Calculated properties

When HCOOH(a) → HCOO(a) + H(a) on the Mo(111) facet is calculated with harmonic transition-state theory on RPBE//rev-vdW-DF2, the 200 °C forward rate constant, log10(k/s⁻¹) is 7.8, the 300 °C forward rate constant, log10(k/s⁻¹) is 8.7, the 400 °C forward rate constant, log10(k/s⁻¹) is 9.3, the base-10 logarithm of the per-site reverse rate constant in s⁻¹ at 300 °C and unit coverages is -1.7 and the log10 of the fraction of gas-phase collisions with the surface that lead to reaction at 300 °C is -0.7.

When the reaction cyclo[C(CH(CH3)2)CHCHC(CH3)(O)CHCH]* → cyclo[C(C(CH3)2)CHCHC(CH3)(O)CHCH]* + H* on Ru(10-11) is calculated with harmonic transition-state theory on rev-vdW-DF2 (remark: this method missed its lab check on barriers), the 200 °C forward rate constant, log10(k/s⁻¹) is 11.5, the 300 °C forward rate constant, log10(k/s⁻¹) is 11.7, the 400 °C forward rate constant, log10(k/s⁻¹) is 11.8 and the base-10 logarithm of the per-site reverse rate constant in s⁻¹ at 300 °C and unit coverages is 7.1.